Calculated properties

Task: estimate the HSE06 + Boltzmann transport with a constant relaxation time result for Li5In4 [P-3m1] (r2SCAN structure) (remark: the same calculation in r2SCAN missed its lab check on Hall coefficients for a constant mean free path).
Answer: low-field Hall coefficient R0 for H ∥ a at T = 295 K 4.37 ×10⁻¹⁰ m³/C, 295 K low-field ordinary Hall coefficient (B along c, electrons negative, holes positive) 7.67 ×10⁻¹⁰ m³/C and ordinary Hall coefficient R0 in the weak-field limit at 295 K, averaged over directions (negative for electron-like carriers) 5.47 ×10⁻¹⁰ m³/C

Q: What does ωB97M-V/SMD//B3LYP-D4 give for the second intermediate in the aqueous cleavage of the Si-H bond of Si(SiH3)(NH2)(OH)-H (a cluster model of silicon with nitrogen) by HF2⁻ (3 further explicit waters, etchant at 1 mol/L, associative path; at this point: adduct)?
A: The Si-H Wiberg bond order (bond to the leaving group) is 0.78, the IAO-derived charge of the silicon center is 1.28 e, the IAO charge on the leaving H is -0.29 e and the Si-F Wiberg bond order (new bond) is 0.43.

Q: What does rev-vdW-DF2 give for *SiCl2CH3 → *SiClCH3 + *Cl on the Co/Si-terminated CoSi(100) facet (remark: this method missed its lab check)?
A: The activation barrier relative to the adsorbed reactant is 0.14 eV.

Q: What does ωB97X-D3(BJ) give for gas-phase NH3 activation by Co(CO)2(NO) through oxidative addition to yield CoH(NH2)(CO)2(NO) (remark: spin-contaminated)?
A: The first reactant's Hirshfeld charge on cobalt is 0.10 e.

Task: estimate the r2SCAN result for an O atom (bonded to 3 In and 1 Zn; 3.40 Å from the defect) at interstitial H (charge -1; as H on metal; nearest metals In at 1.9 Å, In at 1.9 Å, In at 2.5 Å, In at 2.8 Å and Zn at 3.3 Å) in amorphous InGaZnO_x (In/Ga/Zn molar ratio 5/1/3) (remark: such values missed their lab check; a learned potential made the glass; usually not the lowest form at this charge).
Answer: ¹⁷O QCC (C_Q) -3.53 MHz and electric field gradient asymmetry parameter 0.39

Task: estimate the B2GP-PLYP-D3(BJ)//ωB97X-D3(BJ) result for the gas-phase dissociative ionization e⁻ + TeMe(SMe) → TeMe⁺ + SMe + 2 e⁻ (remark: not checked against measurements).
Answer: thermochemical onset at 0 K 10.41 eV

Task: estimate the r2SCAN result for Li3Pd [Fm-3m, cubic] (r2SCAN structure).
Answer: vF (Fermi-surface average) 9.00 ×10⁵ m/s

Task: estimate the CCSD(T)//ωB97X-D3(BJ) result for the gas-phase dissociative electron attachment e⁻ + ZnMe(SiH3) → Zn(SiH3) + CH3⁻ (remark: not checked against measurements).
Answer: thermochemical onset at 0 K 3.06 eV

Task: estimate the HSE06 result for an O vacancy with 2 La in place of 2 Hf beside it near the interface of monoclinic HfO2(001) on amorphous SiO2 (0.7 Å into the monoclinic HfO2 from interface 1) (remark: one site in one model; a hybrid's energy for a metal is a doubtful reference; not checked against measurements).
Answer: passivation reaction energy (negative if exothermic) exchanging atoms with double hcp La and hcp Hf (Fermi level at mid-gap of monoclinic HfO2) -0.05 eV

Task: estimate the HSE06 on r²SCAN+rVV10 geometries result for a free-standing (110) film of 10 cation layers cut from zinc blende (F-43m) AlN (indexed on a 4.4 × 4.4 × 4.4 Å cell, bare) (remark: not checked against measurements; the k-mesh can miss a band edge).
Answer: Eea relative to the bulk conduction-band edge (mean of both sides) 2.33 eV

Q: What does r²SCAN with HSE06 band edges give for interstitial Ti (Ti_i) in ZnInGaO4 [R3m, rhombohedral] (remark: a lower state may be missing; the guest may have taken a host atom's site; a further charge may be stable)?
A: The highest stable charge state is 4 e.

Q: What does r²SCAN+rVV10 give for the reaction B-C + NH3 → B-NH2 + H-C of one molecule with one B-C bond in a-SiBCN (8 at.% H, Si28B24N54C8H10 supercell) (at one 1.62 Å bond picked as typical, with the attacked B bonded to 2 N and 1 C, and the leaving C to 3 B and 1 Si at angles of 104°, 113° and 133° to the bond) (remark: the glass is a bond-switching model; other bonds change too; this glass's gap and easiest reactions may be those of defects)?
A: The zero-point contribution to the precursor-state energy (referenced to the gas-phase molecule and pristine glass) is 0.16 eV.

Task: estimate the HISS result for a substitutional fluorine impurity (F_O) in an amorphous oxide of In and Zn in the atomic ratio 1:1 (at an O site originally bonded to In at 2.08 Å, In at 2.09 Å, In at 2.26 Å, In at 2.33 Å) (remark: a learned potential made the glass; not checked against measurements; one site in one model).
Answer: V_O filling energy per ½F2 (charge +2 vacant, +1 occupied, εF at the CBM, negative if energy is released) -4.84 eV

Task: estimate the rev-vdW-DF2//r²SCAN+rVV10 result for the etch step *TiCl2 + *Cl → TiCl3(g) (the Ti is an adatom, and takes Cl from the terrace) on Ti(0001) with 0.8 Cl per nm² on its terrace (1.19 nm² cell) (remark: not checked against measurements; its electronic state is in doubt; other bonds change too; r2SCAN+rVV10's magnetism here may be an artefact; the open-shell product is less sure).
Answer: highest overall barrier between any state and a later state, with the desorption step counted 5.25 eV

Task: estimate the r2SCAN result for interstitial H (H_i) in Ti2N [P42/mnm, tetragonal] (most stable site, H next to 4 Ti).
Answer: energy quantum of the softest of the three localised hydrogen vibrations with the host held fixed 79 meV, energy quantum of the second-highest of the three localised hydrogen vibrations with the host held fixed 161 meV and highest H vibrational frequency ħω in the rigid-lattice approximation 161 meV

Q: What does RPBE//rev-vdW-DF2 give for CHCHCHCHCH(ads) on RhAl(110) with Al/Rh termination (remark: the same calculation in rev-vdW-DF2 missed its lab check)?
A: The E_f (vs. CH4(g), H2(g)) is 7.70 eV.

Task: estimate the LC-ωPBE-D3(BJ)/SMD//B3LYP-D4 result for the reaction Si(OH)2F-SiH3 + F⁻ (Si-Si cleavage, aqueous, Si cluster model) (3 further explicit waters, etchant at 1 mol/L, an alternative to the lowest path found, associative path) (remark: this method missed its lab check).
Answer: activation free energy at 25 °C (largest rise from the reactants or any earlier minimum) 76.6 kJ mol⁻¹

Q: What does r²SCAN+rVV10 give for a gain peak (mostly the antisymmetric deformation of CH3 bonded to Si) in the infrared difference spectrum (after less before, reacting groups only, field normal to the surface, 20 cm-1 line width) of the step O-H* + SiMe3(NMe2) → O-SiMe3* + HNMe2 on hydroxylated m-HfO2(-111) surface (OH coverage: 2.3 nm⁻² terminal, 2.3 nm⁻² bridging) (1.3 nm² cell) (remark: not checked against measurements; the product may have lower forms)?
A: The IR intensity gained per cell (single-line equivalent at equal height) is 8.4 km/mol.

Q: What does r²SCAN+rVV10 give for substitutional W on the As site (W_As) in As2Se3 [C2/m, monoclinic] (on the 4i site with 6 Se neighbours at a mean 2.68 Å) (remark: the spin is unsure)?
A: The m_loc(W), q = -4, PAW-sphere projection is 0.78 μ_B.

Task: estimate the ωB97M-V//ωB97X-D3(BJ) result for the gas-phase dissociation ZrCl2(OMe)⁻ → ZrCl(OMe)⁻ + Cl (remark: not checked against measurements).
Answer: 0 K dissociation energy 5.24 eV

Q: What does PBEsol give for Ga-doped rocksalt Al0.67Sc0.33N with 33.3% of the cation sites substituted (stress-free, one quasi-random Sc16Al16Ga16N48 cell)?
A: The a lattice parameter is 4.264 Å.

Task: estimate the PBEsol result for substitutional S on the Al site (S_Al) in L12 Al3Sc (remark: not checked against measurements).
Answer: ΔE^f (hydrostatic, ΔV/V0 = -1.5%) 9 meV, ΔE^f (hydrostatic, ΔV/V0 = +1.5%) -12 meV, change in defect formation energy at -2% biaxial strain in the (001) plane, most favorable orientation -194 meV, change in defect formation energy at +2% biaxial strain in the (001) plane, most favorable orientation -137 meV, E_form(ε = -1%) − E_form(ε = 0), uniaxial σ ∥ [100], lowest-energy orientation -35 meV and E_form(ε = +1%) − E_form(ε = 0), uniaxial σ ∥ [100], lowest-energy orientation -79 meV

Q: What does transition-state theory on optB88-vdW//r²SCAN+rVV10 give for pentanenitrile adsorbed on model SiOCH: methylated a-SiO2, 2.8 Si-CH3 nm⁻², 1.4 OH nm⁻² (1.45 nm² cell) (remark: not checked against measurements; one patch of a glass that a learned potential made; the slab may have a lower form)?
A: The molecular desorption activation energy from the local Arrhenius slope at 250 °C is 1.00 eV, the 150 °C rate constant for desorption as the intact molecule, as log10(k/s⁻¹) is 5.6, the 250 °C rate constant for desorption as the intact molecule, as log10(k/s⁻¹) is 7.9, the 350 °C rate constant for desorption as the intact molecule, as log10(k/s⁻¹) is 9.5 and the 450 °C rate constant for desorption as the intact molecule, as log10(k/s⁻¹) is 10.6.

Task: estimate the r²SCAN+rVV10//rev-vdW-DF2 result for the step in which adsorbed Co(CH3)Cl and adsorbed H react to give adsorbed CoCl and adsorbed CH4 on Co(0001) (remark: the same calculation in rev-vdW-DF2 missed its lab check; the saddle is only one stage's, and another may be higher; DFT didn't follow the whole path).
Answer: Ea relative to separately adsorbed reactants 0.93 eV